First-principles data

orthorhombic Ag2ScF5 [Pnma, orthorhombic] / r2SCAN / energy separation between the two highest valence bands 0.00 eV
Sr2Au4In3 [Cmce] / r2SCAN / volume 24.2 Å³ per atom
SrSbF [P21/m] / r2SCAN+rVV10 / perceptual lightness L* 80 / a* -2 / colour coordinate b* 12 / CIELAB chroma C* 12
orthorhombic Ba5SrCa2 [Cmcm, orthorhombic] / r2SCAN / smallest calcium–calcium separation d_min 3.92 Å / shortest Sr–Ca bond length 3.93 Å / shortest Ba–Sr bond length 4.03 Å / shortest Ba–Ca bond length 4.14 Å
orthorhombic Pt2GaGe [Pmmn, orthorhombic] / r2SCAN / hyperbolic window width 0.25 eV / absorptive part ε2 of the interband dielectric function averaged from 800 to 2500 nm 13
hexagonal Sc3PtAl3Sn2 [P-62m, hexagonal] / r2SCAN / perceptual lightness L* 75 / a* 3 / colour coordinate b* 3 / CIELAB chroma C* 5
orthorhombic LiBaNpSe3 [Cmcm, orthorhombic] / r2SCAN+rVV10 / on-site magnetic moment m_Np 3.73 Bohr magnetons
hexagonal ScMnC2 [P63/mmc, hexagonal] / r2SCAN / shear modulus 128 GPa / E-modulus 309 GPa / Poisson's ratio 0.21 / volumetric mass density 4.84 g/cc / K 175 GPa / universal anisotropy index A^U 0.13
tetragonal HfIr2Pd [P4/mmm, tetragonal] / r2SCAN / free-carrier plasma frequency 5.48 eV / Fermi-surface rms average of vF 5.64 ×10⁵ m/s / electrical resistivity times electron MFP 9.74 ×10⁻¹⁶ Ω m² / min. plasma freq. 4.81 eV / maximum plasma frequency 5.79 eV / ρλ along the most favorable axis 8.88 ×10⁻¹⁶ Ω m²
orthorhombic Y5Zn2Te2 [Cmcm, orthorhombic] / r2SCAN+rVV10 / spontaneous magnetization 0.037 T / spin polarization ratio at the Fermi level -2 %
Bi2ScGaO6 [P21/c] / r2SCAN / energy separation between the two highest valence bands 0.00 eV
tetragonal Pt2NiGe [I4/mcm, tetragonal] / r2SCAN / real part of the dielectric function at 633 nm 5.2 / imaginary permittivity ε″ at 633 nm 46
monoclinic Sr3Ag7Ge4 [C2/m, monoclinic] / r2SCAN / ρ × λ (worst axis) 45.6 ×10⁻¹⁶ Ω m²
tetragonal Y4MgAu5 [P4/mmm, tetragonal] / r2SCAN / perceptual lightness L* 78 / a* 5 / colour coordinate b* 18 / CIELAB chroma C* 19
Sb2TeS2 [R-3m] / r2SCAN+rVV10 / calculated direct gap Eg^dir 0.97 eV / calculated energy gap including spin-orbit interaction 0.79 eV
monoclinic NaAuSnTe2 [P2/c, monoclinic] / r2SCAN+rVV10 / free-carrier plasma frequency 1.35 eV / Fermi-surface rms average of vF 4.71 ×10⁵ m/s / electrical resistivity times electron MFP 142 ×10⁻¹⁶ Ω m² / min. plasma freq. 0.65 eV / maximum plasma frequency 2.12 eV / ρλ along the most favorable axis 62.0 ×10⁻¹⁶ Ω m²